Compound; Space group; Theory; Remark; Total magnetic moment per atom [Bohr magnetons per atom]
Na3Ni2O4I; P2_1/m, No. 11; DFT-r2SCAN; the magnetic order is undecided; 0.2
double perovskite Cs2BiCuCl6; Fm-3m, No. 225; r2SCAN+rVV10; -; 0.0
Ni3SnBiS2; R-3m, No. 166; DFT-r2SCAN; -; 0.0
ReTe2Cl12; P-1; r2SCAN+rVV10; -; 0.0
Pr2Co2SiC; Immm, No. 71; DFT-r2SCAN; 4f moments left out; 0.0
NiSeI; P3m1, No. 156; r2SCAN+rVV10; -; 0.4
ScGa; Pm-3m; DFT-r2SCAN; -; 0.0
LiNbO3-type FeScO3; R3c, No. 161; r2SCAN+rVV10; -; 0.0
RbCrF4; P4/mbm, No. 127; r2SCAN+U+rVV10; -; 0.0
As2O3 (arsenic trioxide); P-1, No. 2; DFT (LDA); -; 0.0
Cr2Te2Cl; Pnma, No. 62; r2SCAN+rVV10; -; 1.4
K2CuO3; Immm; DFT-r2SCAN; the magnetic order is undecided; 0.2
Pb2AuI7; P-1, No. 2; r2SCAN+rVV10; -; 0.0
Mg3TaO3F5; Pmm2, No. 25; DFT-r2SCAN; -; 0.0
Hg3ICl; I4mm, No. 107; rev-vdW-DF2; -; 0.0
NaCl-type barium telluride; -; r2SCANh; -; 0.0
CaCu5-type LaCu5; P6/mmm; DFT-r2SCAN; -; 0.0
Co3Ni2Be4P; P4mm, No. 99; DFT-r2SCAN; the magnetic order is undecided; 0.0
CrRu2Os2; P6_3/mmc, No. 194; DFT-r2SCAN; -; 0.0
SrAgTeCl; P4/nmm, No. 129; r2SCAN+rVV10; -; 0.0
BaNi5InP2; P4/mmm, No. 123; DFT-r2SCAN; -; 0.0
Mg2In2Se5; Imm2, No. 44; r2SCAN+rVV10; -; 0.0
CsTeClF6; R3m, No. 160; DFT-r2SCAN; -; 0.0
CrCoGe; P6_3/mmc, No. 194; DFT-PBE; -; 0.0
BaCaBe4N4; P4/nbm, No. 125; r2SCAN+rVV10; -; 0.0
LaFe3Ge; P4/nmm; DFT-r2SCAN; -; 0.0
RuCuAl2; Fm-3m, No. 225; DFT-r2SCAN; -; 0.0
Rb2VBr4Cl2; I4/mmm, No. 139; r2SCAN+rVV10; -; 0.0
BeCr12GeO21; R3, No. 146; DFT-HSE06; -; 0.0
CuZn2GaPoTe3; Pmn21; DFT-r2SCAN; -; 0.0
BaBr2; P-3m1; DFT-PBE; -; 0.0
ZrOsSi; Ima2, No. 46; DFT-r2SCAN; -; 0.0